Computed values

RuGe (Pnma, no. 62)
functional: r²SCAN
volume: 15 Å³/atom

Nb3SnS5Se3 (P3m1), at 0.5 GPa
functional: r2SCAN+rVV10
density of states within about 0.4 eV of the Fermi level: 0.484 states/eV per atom

WSnTe4 (Cm)
functional: rVV10
formation energy: 0.1 eV/atom

Mg2GaAl3O8 (R3m, no. 160), (10-10) biaxial strain, ε = +2.4%
functional: evGW0@r2SCAN
calculated band gap: 6.3 eV